Q: What does LDA on r²SCAN+rVV10 geometries give for a freestanding (100)-oriented tetragonal ZrO2 (P42/nmc) thin film with a thickness of 8 cation layers (orientation given for a 3.6 × 3.6 × 5.2 Å bulk cell, top and bottom each with 2 × (O exchanged for 2 F) per 37 Å²) (remark: not checked against measurements; it may have no barrier to the lower form; only metastable)?
A: The surface energy (mean of both faces, relative to the crystal and free HF and H2O at 0 K) is -0.4 J/m², the energy relative to the bulk monoclinic (P21/c) phase and free HF and H2O at 0 K is -57.2 meV per cation and the magnitude of the difference between its faces' vacuum levels is 0.00 eV.

Task: estimate the r²SCAN+rVV10 on rescaled PBEsol geometries result for the (597) surface of NiSi2 (fluorite structure, unreconstructed, terrace ending in a whole Si-Ni-Si layer, vicinal to (111), lowest-energy edge termination in PBEsol at midway chemical potentials, whose least coordinated atom is Si with 5 neighbours, stoichiometric) (remark: not checked against measurements).
Answer: surface energy 1.5 J/m²